First-principles data

Calculations on a Si dopant on a B site (Si_B) in Tl3BSe3 (P2_1/m) with r2SCAN+rVV10 with HSE06 band edges yield a transition level above valence band (+1/0) of 0.66 eV, a transition level below conduction band (+1/0) of 0.57 eV, a transition level above valence band (0/-1) of 0.68 eV and a transition level below conduction band (0/-1) of 0.55 eV.
With r2SCAN+rVV10, we obtain for the (100) SnPb3Te4 surface (Pm-3m) (top layer PbSnTe2, then Pb2Te2, from the bulk band edges) an electron affinity of 3.8 eV.
With r2SCAN meta-GGA, we obtain for the (001) surface of ScNiRu (Imma) (ending in half a plane of Ni over Sc) an outer atoms move out from slab middle (Ni) of -0.20 Å.
With HSE06 hybrid DFT, we obtain for the H-Te pair (H_i–Te_As) in CuAu-I ordered In0.5Ga0.5As (ordered arrangement of the alloy atoms) (remark: shallow levels aren't counted) a highest stable charge of 2 e.
Calculations on SnAg2Te2S (Cmc2_1) with r2SCAN+rVV10 with HSE06 band edges yield a p type limit above valence band of -0.17 eV.
Calculations on Sb vacancy in Ba3Sb2O (Pbam) (site 4h at 0.11 0.98 0.5) with HSE06 hybrid DFT (remark: further charges may be stable) yield a transition level above valence band (+1/0) of 0.85 eV and a transition level below conduction band (+1/0) of 0.11 eV.
With r2SCAN meta-GGA, we obtain for the H-F pair (H_i–F_O) in m-hafnium(IV) oxide a transition level above valence band (+2/0) of 2.96 eV and a transition level above valence band (0/-2) of 4.71 eV.
Calculations on MgNiO2 (I41/amd) with r2SCAN+U yield a formation energy of -2.2 eV per atom.